First-principles data

- SrCaSi4 (space group I-4m2), (100)-oriented surface, 4.3-Å-thick slab: r²SCAN average distance from each atom to its closest neighbor 2.543 angstrom, height difference between the highest and lowest nuclei in the film 2.811 angstrom, min. internuclear distance 2.314 angstrom
- GeCu2O4 (space group C2/c), chromium incorporated on the germanium sublattice (Cr_Ge), substituted fraction x = 1/4: GGA-PBEsol (remark: doubtful: it relaxed to a cell whose proportions differ from the given one's by over 8%) calculated widest band gap in the vicinity of the Fermi level 0.228 eV, calculated HOMO-LUMO energy gap ΔEHL 0.022 eV